a mean-field microkinetic model on r2SCAN+rVV10//rev-vdW-DF2 (worse than guessing on published processes) gives thermal ALD of RuSi on Ru/Si-terminated CsCl-type RuSi(110) from Ru(acac)2(CO)2, then SiH3N(CH3)2 (doses: 10 Pa for 2 s then 100 Pa for 10 s, with 5 s purges, acac: acetylacetonate) (remark: this model missed its lab check; the model has no sink for the precursor's carbon, so any that stays limits growth; saturation is unsure, as dense layers rebuild the surface; no growth of RuSi, with solid C favoured; that may be false, as this functional puts deposition too far uphill; not yet steady) a net Ru atom uptake per ALD cycle at 100 °C of 0.00 atoms/nm² and a net Si atom uptake per ALD cycle at 100 °C of 0.026 atoms/nm². DFT-r2SCAN predicts that BaNb₄O₆ (#123) (r2SCAN-optimized geometry) has a (ρ₀λ)_a, constant mean free path of 22.9 ×10⁻¹⁶ Ω m², a product of bulk resistivity and electron mean free path for current along c, with constant mean free path of 26.6 ×10⁻¹⁶ Ω m² and a ρλ product (constant mean free path, from the direction-averaged conductivity) of 24.0 ×10⁻¹⁶ Ω m². PBE0-D3(BJ)//ωB97X-D3(BJ) predicts that the gas-phase reaction e + SiH₂(NCO) → NCO⁺ + SiH₂ + 2e (remark: not checked against measurements) has an Eth (thermochemical, 0 K) of 15.91 eV. optB88-vdW//rev-vdW-DF2 gives the reaction Mo(CH2CHCH2)Cp(CO)2* → Mo(CH2CHCH)Cp(CO)2* + H* on Mo(110) (remark: the same calculation in rev-vdW-DF2 missed its lab check; it probably has a faster way to split) a forward activation barrier from the adsorbed reactant of 0.75 eV and a transition-state level on the energy profile, with the gas-phase reactant as zero of -4.10 eV.